When Y₃CNS (P3m1) is calculated with HSEsol, the calculated least direct gap is 0.64 eV, the density is 5.27 g/cm³ and the energy above competing phases is 58 meV/atom.
We ran r2SCAN+rVV10 on SbP (Pnma) and found that its volume is 25.1 Å³ per atom.
We ran r2SCAN on BaLaTi₂O₅N (Pmc2₁) and found that its density is 6.17 g/cm³, its energy above competing phases is 18 meV/atom and its cohesive energy is 6.61 eV/atom.
We ran r2SCAN on WCrSi₄ (P6₄22) and found that its volume is 12.6 Å³ per atom.
We ran r2SCAN on Mn₃Sn₂S₂ (R-3m) and found that its volume is 19.4 Å³ per atom.
We ran r2SCAN on Ba8Be24O31 (P-6) and found that its bulk modulus is 135 GPa.
When the (20-1) surface of Sr₂RhCd (P2₁/m) is calculated with r2SCAN, the surface energy is 0.48 J/m².
We ran r2SCAN+rVV10 on titanium diantimonide (TiSb₂) (I4/mcm) and found that its shear modulus is 59 GPa and its Young's modulus is 146 GPa.
We ran r2SCAN on SrLaOs₂Ir₂Si₄ (P4mm) and found that its magnetic moment is 0.00 μB per atom.
We ran r2SCAN+rVV10 on Tl2CaSe2 (R-3m) (temperature: 300) and found that its lattice thermal conductivity in its best direction at 300 K by the Boltzmann equation in r2SCAN is 1.29 W/(m K), its mean lattice thermal conductivity with one isotope of each element at 300 K by the Boltzmann equation in r2SCAN is 1.17 W/(m K), its share of the heat-carrying phonons' scattering that is by four-phonon collisions at 300 K by the Boltzmann equation in r2SCAN is 9.3 %, its free path beyond which half of the heat is carried at 300 K by the Boltzmann equation in r2SCAN is 9.8 nm, its lattice thermal conductivity along a at 300 K by the Boltzmann equation in r2SCAN is 1.29 W/(m K) and its lattice thermal conductivity along b at 300 K by the Boltzmann equation in r2SCAN is 1.29 W/(m K).
We ran HSEsol on Pb4CuSe4Br (P3m1) and found that its volume is 27.3 Å³ per atom.
We ran r2SCAN on Co3Pt (Pm-3m) and found that its shear modulus is 100 GPa and its Young's modulus is 259 GPa.